## amorphous InGaZnO4 (cooled at 270 K/ps), O atom (neighbours Ga at 1.80 Å (which has 4 O), Ga at 1.91 Å (5 O), In at 2.18 Å (5 O); 1.93 Å from the defect) at an O vacancy (charge +2; the missing O was bonded to 1 In, 2 Ga and 1 Zn; nearest metals Ga at 2.1 Å, In at 2.2 Å, Ga at 2.3 Å, Zn at 2.4 Å and Ga at 3.6 Å)
HSE06 ΔSCF on r2SCAN geometries results
remark: not checked against measurements; a learned potential made the glass; without the cell's charged background, about 0.2 eV higher per unit of positive charge
core-electron binding energy shift ΔCEBE of O 1s from the O mean in the defect-free film: 1.06 eV

## amorphous Al2O3 with 7.2 OH/nm², reaction O-[C4H12NSi]* + AlMe2(OiPr) → O-AlMe(OiPr)* + [C4H12NSi]Me (AlMe2(OiPr) = isopropoxodimethylaluminium) at a full inhibitor layer of bis(dimethylamino)dimethylsilane (bound by SiMe2(NMe2)2 + H* → SiC4H12N* + C2H7N; 1.8 per nm²), 1.11 nm² cell, gas at 10 Pa
transition-state theory on HSE06-D3(BJ)//r2SCAN+rVV10 results
remark: not checked against measurements; one patch of a glass that a learned potential made; the slab has a lower form; with estimated vibrations
log10 of the rate constant from the adsorbed state in s⁻¹ at 250 °C: -12.9

## elementary step cyclo[C(CHCH)CHCHCHCH]* → cyclo[C(CHC)CHCHCHCH]* + H* on the Ru(10-11) surface
rev-vdW-DF2 results
remark: not checked against measurements
reaction energy with each species adsorbed separately: -0.42 eV

## peroxide state of self-trapped holes (charge +2) in amorphous In-Zn oxide with cation ratio In:Zn = 1:5
HSE06 (relaxed in HSE06) results
remark: a learned potential made the glass; not checked against measurements, and a related check on crystals missed
standard deviation over sites at the top of the valence band of the effective correlation energy U: 0.18 eV